DFT results

NbVWMo2 [#11]; DFT (r2SCAN); compression modulus 246 GPa